First-principles data

* a-InGaZnO4 (cooling rate 3 K/ps), Zn atom (bonded to 4 O; 3.14 Å from the defect) at interstitial H (charge +1; as a hydroxyl; nearest metals Ga at 2.5 Å, Zn at 2.7 Å, Zn at 2.7 Å, In at 2.8 Å and Zn at 2.8 Å): r2SCAN (remark: not checked against measurements; a learned potential made the glass; without the cell's charged background, about 0.2 eV higher per unit of positive charge; with the core hole its sign may differ) initial-state Zn 1s core-level binding energy shift relative to the Zn average in the defect-free film -0.14 eV, defect-induced initial-state shift in the Zn 1s binding energy of the same atom 0.01 eV